Calculated properties

Q: What does harmonic transition-state theory on rev-vdW-DF2 give for the reaction Ru(Me-amd)2(CO)2* → Ru(CH3NC(CH3)NCH2)(Me-amd)(CO)2* + H* on Ru(10-15) precovered with 10.6 B per nm² (1.69 nm² cell, Me-amd: N,N'-dimethylacetamidinate) (remark: this method missed its lab check on clean surfaces' barriers; the surface itself rearranges; a bond is so stretched that an adsorbate may be little more than its pieces; the barrier may be far too high, as the path may not begin at the reactant's lowest pose; the search may have missed a lower arrangement of the layer; may be too fast, as any rise to the separated fragments isn't counted)?
A: The log10 of the forward rate constant in s⁻¹ (200 °C) is 5.9, the log10 of the forward rate constant in s⁻¹ (300 °C) is 6.9 and the log10 of the forward rate constant in s⁻¹ (400 °C) is 7.7.

Q: What does harmonic transition-state theory on rev-vdW-DF2 give for the reaction SiH3CH3* → SiH2CH3* + H* on Si-terminated tetragonal WSi2(112) precovered with 4.8 CH3 per nm² (1.24 nm² cell) (remark: this method missed its lab check on clean surfaces' barriers; the surface itself rearranges; the layer rearranges into a higher form than its reference, and a lower one may exist; the barrier may be too low, as DFT didn't follow the whole path; DFT didn't follow the whole path)?
A: The log10 of the forward rate constant in s⁻¹ (200 °C) is 2.9, the log10 of the forward rate constant in s⁻¹ (300 °C) is 4.3, the log10 of the forward rate constant in s⁻¹ (400 °C) is 5.4, the log10 of the backward rate constant in s⁻¹ (300 °C, per site at unit coverages) is 3.3 and the log10 of the reaction probability per collision from the gas (300 °C, if the layer doesn't block it) is -9.1.

Task: estimate the harmonic transition-state theory on r2SCAN+rVV10//rev-vdW-DF2 result for *IrCl3 → *IrCl2 + *Cl on CO*-precovered Ir(111), 7.8 CO* nm⁻² (1.03 nm² surface supercell) (remark: the same calculation in rev-vdW-DF2 missed its lab check on clean surfaces' barriers; the layer rearranges into a higher form than its reference, and a lower one may exist; may be too fast, as any rise to the separated fragments isn't counted).
Answer: log10 of the forward rate constant in s⁻¹ (200 °C) 7.0, log10 of the forward rate constant in s⁻¹ (300 °C) 8.0, log10 of the forward rate constant in s⁻¹ (400 °C) 8.6 and log10 of the reaction probability per collision from the gas (300 °C, if the layer doesn't block it) 0.0

Q: What does harmonic transition-state theory on r2SCAN+rVV10//rev-vdW-DF2 give for *RhH(PF3)4 → *Rh(PF3)4 + *H on CO*-precovered Rh(111), 5.7 CO* nm⁻² (1.57 nm² surface supercell) (remark: the same calculation in rev-vdW-DF2 missed its lab check on clean surfaces' barriers; the slab's lower magnetic state isn't used; may be too fast, as any rise to the separated fragments isn't counted)?
A: The log10 of the forward rate constant in s⁻¹ (200 °C) is 11.0, the log10 of the forward rate constant in s⁻¹ (300 °C) is 11.4 and the log10 of the forward rate constant in s⁻¹ (400 °C) is 11.6.

Task: estimate the harmonic transition-state theory on r2SCAN+rVV10//rev-vdW-DF2 result for the reaction Ti(N(CH3)2)3(Cp)* → Ti(N(CH3)2)3* + (Cp)* on Si-terminated C54-TiSi2(111) precovered with 17.6 Ti per nm² (1.82 nm² surface supercell) (remark: the same calculation in rev-vdW-DF2 missed its lab check on clean surfaces' barriers; the program warned about an electronic state; an adsorbed state may be short-lived; may be too fast, as any rise to the separated fragments isn't counted).
Answer: log10 of the forward rate constant in s⁻¹ (200 °C) 13.0, log10 of the forward rate constant in s⁻¹ (300 °C) 13.1 and log10 of the forward rate constant in s⁻¹ (400 °C) 13.1

Task: estimate the harmonic transition-state theory on rev-vdW-DF2 result for CHCHC(ads) → CHC(ads) + CH(ads) on η2-phase CuAl(001), Al/Cu-terminated, Miller indices referred to axes b < c < a (remark: this method missed its lab check on barriers; the surface itself rearranges; a much lower path may exist).
Answer: log10 of the forward rate constant in s⁻¹ (200 °C) -3.4, log10 of the forward rate constant in s⁻¹ (300 °C) -0.5, log10 of the forward rate constant in s⁻¹ (400 °C) 1.5 and log10 of the backward rate constant in s⁻¹ (300 °C, per site at unit coverages) 2.2

Task: estimate the harmonic transition-state theory on optB88-vdW//rev-vdW-DF2 result for N2H4(ads) → NH2NH(ads) + H(ads) on the Pt(111) surface (remark: the same calculation in rev-vdW-DF2 missed its lab check on barriers).
Answer: log10 of the forward rate constant in s⁻¹ (200 °C) 4.3, log10 of the forward rate constant in s⁻¹ (300 °C) 5.6, log10 of the forward rate constant in s⁻¹ (400 °C) 6.5, log10 of the backward rate constant in s⁻¹ (300 °C, per site at unit coverages) 6.7 and log10 of the reaction probability per collision from the gas (300 °C) 0.0

Task: estimate the harmonic transition-state theory on RPBE//rev-vdW-DF2 result for the reaction SiH3CH3* → CH3* + SiH3* on Si-terminated NbSi2(10-12) precovered with 6.5 Br per nm² (1.53 nm² cell) (remark: the surface itself rearranges; an adsorbed state may be short-lived; the layer rearranges into a higher form than its reference, and a lower one may exist; the reactant is unbound in this method, so this means little).
Answer: log10 of the forward rate constant in s⁻¹ (200 °C) -14.4, log10 of the forward rate constant in s⁻¹ (300 °C) -10.1 and log10 of the forward rate constant in s⁻¹ (400 °C) -7.1